Calculated properties

When adsorbed SiCl2F on the Si termination of C49-TiSi2(021) (indexed with a < c < b) is calculated with rev-vdW-DF2, the shortest bond between an Si atom of the adsorbate and an Si atom of the surface is 2.34 Å, the r(F–Si) within the adsorbate is 1.62 Å and the r(Si–Cl) within the adsorbate is 2.06 Å.
We ran rev-vdW-DF2 on SiH3SiH2 adsorbed on Si-terminated tetragonal MoSi2(112) precovered with 7.3 O per nm² (1.24 nm² cell) (remark: the surface itself rearranges; the layer rearranges into a lower form than its reference; the layer has a lower arrangement that the search missed; may include a further rebuilding of the surface) and found that its shortest bond between an Si atom of the adsorbate and an Si atom of the surface is 2.37 Å, its longest intra-adsorbate Si-H bond length is 1.51 Å and its Si–Si bond distance in the adsorbate is 2.35 Å.
We ran rev-vdW-DF2 on cyclo[CH(Si)CHCHCHCH] adsorbed on Si-terminated ZrSi2(021) (axes c < a < b) and found that its shortest bond between an Si atom of the adsorbate and an Si atom of the surface is 2.40 Å, its d(Si_ads–Zr_surf), shortest is 2.90 Å, its r(Si–C) within the adsorbate is 1.99 Å and its d_max(C-C) within the adsorbate is 1.48 Å.